Simulation summary

At the HISS level, a near-interface C vacancy at nitrided SiO<sub>2</sub> on the polar faces of 4H-SiC (3.2 Å into the 4H-SiC from interface 2, the C face, (000-1), of 4H-SiC against nitrided SiO2, at a site bonded to 4 Si) (remark: one site in one model; shallow levels aren't counted; includes a wider rearrangement of the stack; the carrier is trapped on other atoms nearby; involves a charge that breaks a bond of the interface's own) shows a stable charge with the Fermi level at the VBM of 4H-SiC of 2 e and a stable charge with the Fermi level at the CBM of 4H-SiC of -2 e.